- orthorhombic CrAuCuO$_{5}$ [Pnma, no. 62]: r2SCAN+U formation energy -1.05 eV/atom
- hexagonal BiMg$_{3}$As$_{2}$P [P6$_{3}$mc, no. 186]: r2SCAN+rVV10 volume per atom 23.9 Å^3/atom
- cubic TlKGe$_{2}$Te$_{3}$ [P2$_{1}$3, no. 198]: r2SCAN+rVV10 magnetization M 0.00 μB per atom
- monoclinic MoVTi$_{2}$Te$_{5}$ [P2$_{1}$/m, no. 11]: r2SCAN+rVV10 magnetization M 0.00 μB per atom